Pd-Au-Ga compound PdAu2Ga6 (P-3m1, No. 164) / r²SCAN / V/N 18.4 Å³/atom
Ti-Ag compound Ti3Ag2 (I4/mmm, No. 139) / r²SCAN / crystallographic density Dx 6.96 g/cc / energy above the convex hull of competing phases 40 meV/atom / atomisation energy per atom 3.97 eV atom⁻¹ / DOS(EF) 0.83 per eV per atom
Mn2NiH6 (manganese nickel hydride) (Immm, No. 71) / r²SCAN / magnetic moment per atom 0.66 μ_B/atom
FeAu(CN)3 (Cm) / r²SCAN / highest magnetic moment on any atom 1.70 μB / μ_0M_s 0.15 T / energy change from FM to the most stable non-FM ordering 4 meV per magnetic atom
Fe2O3 (iron oxide) (Cm, No. 8) / r²SCAN / magnetic moment per atom 0.00 μ_B/atom; vs measured: Fe2O3 (maghemite (γ)): saturation moment per atom 0.5 μB
CsNa2Sb (cesium sodium antimonide) (Fm-3m, No. 225) / AFQMC on the volume (with the RPA's size correction and r²SCAN+rVV10's curve) / V0 (AFQMC) 32.07 Å³/atom / bulk modulus K calculated with AFQMC 19 GPa
CsGaF3 (cesium gallium fluoride) (Fm-3m, No. 225) / HSE / computed band-gap energy 5.55 eV
Ce2AlSi3 (cerium aluminum silicide) (Imm2, No. 44) / GGA-PBE / crystallographic density Dx 5.25 g/cc / energy above the convex hull of competing phases -1 meV/atom / atomisation energy per atom 4.93 eV atom⁻¹ / DOS(EF) 1.81 per eV per atom
Sr2CoMnO6 (strontium cobalt manganese oxide) (I4/mmm, No. 139) / r²SCAN+U / magnetic moment per atom 0.69 μ_B/atom
NaH4BO4 (P21, No. 4) / r²SCAN+rVV10 / crystallographic density Dx 2.07 g/cc / energy above the convex hull of competing phases 16 meV/atom / atomisation energy per atom 4.45 eV atom⁻¹; vs measured: NaH4BO4 (triclinic, P-1): density 1.91 g/cm³ (specific gravity)
CsKS (cesium potassium sulfide) (P4/nmm, No. 129) / G0W0 from r²SCAN / computed Eg,dir − Eg (G0W0, no excitonic effects) 0.00 eV
ordered SrHfTe2.5Se0.5 (Pmc21, No. 26) / r²SCAN+rVV10 / V/N 30.7 Å³/atom